| Crystal | Space group | System | observed | Method | Result |
|---|---|---|---|---|---|
| Cu2ZnSnS4 | Ama2 | uniaxial [100] strain of +2.4%, laterally clamped | unstrained Cu2ZnSnS4 (I-4): refractive index 1.912 (at 193.7 nm, 300 K, spectroscopic ellipsometry) | DFT-r2SCAN | R at 589 nm 22.23 %; n(589 nm) 2.619; imaginary refractive index (589 nm) 0.611; n(193 nm) 2.475; imaginary refractive index (193 nm) 1.798 |
| C4H4Cl2HgN2O | P21/c | under an applied pressure of 1.5 GPa | - | HSE06+D3 | longest C–neighbour distance in the first coordination sphere 1.367 Å; volume change -9.291 % |
| La6Mn2InGaS14 | P3 | treated as non-magnetic | - | DFT-HSE06 | a-axis lattice constant 10.11 Å; c 6.156 Å; ρ 4.801 g/cm3; average nearest-neighbor distance 2.494 Å |
| ZrTiNi2Si2 | R3m | - | - | DFT-HSE06 | bulk modulus B_0 167 GPa |